Task: estimate the r2SCAN+rVV10 result for the reaction TaCl5 → TaCl4* + Cl* at a full inhibitor layer of butanethiol (bound by BuSH → C4H9S* + ½ H2; 6.1 per nm²), less one molecule per cell, on Cu(111) (clean surface) (A = 1.48 nm² per cell).
Answer: Bader partial charge on the reacting Cu atom in the transition-state structure 0.13 e, Bader partial charge on the reacting Ta atom in the transition-state structure 2.25 e and Bader partial charge on the reacting Cl atom in the transition-state structure -0.60 e